Calculated properties

crystal, space group, method, excess of the least direct gap over the band gap by DD-r2SCANH [eV]
MgHfSb2O8, Cmmm, DD-r2SCANH with spin-orbit coupling, 0.00
PbNb2O6, P-3, DD-r2SCANH with spin-orbit coupling, 0.22
Sn2CdBeP4, I-4, DD-r2SCANH with spin-orbit coupling, 0.02
lithium niobite (LiNbO2), -, DD-r2SCANH with spin-orbit coupling, 0.00
V3Zn3Na4O12Cl, P-43n, DD-r2SCANH with spin-orbit coupling, 0.00
AlSF, I-4m2, DD-r2SCANH, 0.33
TaRbN2, Pna21, DD-r2SCANH with spin-orbit coupling, 0.06
cubic lutetium oxide, -, DD-r2SCANH with spin-orbit coupling, 0.00
GaCd2CuS4, Cm, DD-r2SCANH with spin-orbit coupling, 0.00
Ti4Hg3SrO12, Im-3, DD-r2SCANH with spin-orbit coupling, 0.00
HgCs2SiTe4, I-42m, DD-r2SCANH with spin-orbit coupling, 0.52
lead selenite (PbSeO3), P21/m, DD-r2SCANH with spin-orbit coupling, 0.00
SiB4O8, P4322, DD-r2SCANH, 0.09
beta-sodium disulfide, -, DD-r2SCANH, 0.00
ZnGeTeO6, P312, DD-r2SCANH with spin-orbit coupling, 0.13
CuPN2, I-42d, DD-r2SCANH with spin-orbit coupling, 0.28
anti-bixbyite magnesium phosphide, -, DD-r2SCANH, 0.00
Al2GeTe, I-42d, DD-r2SCANH with spin-orbit coupling, 0.00
ZnMgF4, Cmmm, DD-r2SCANH with spin-orbit coupling, 0.10
RbGeF3, Pna21, DD-r2SCANH with spin-orbit coupling, 0.02
barium hexafluoroplumbate (BaPbF6), R-3, DD-r2SCANH with spin-orbit coupling, 0.27
vanadium oxytrifluoride (VOF3), I41/a, DD-r2SCANH, 0.03
PbCs2Cl2F2, I4/mmm, DD-r2SCANH with spin-orbit coupling, 0.00
gamma-NaAsSe2, Pc, DD-r2SCANH with spin-orbit coupling, 0.00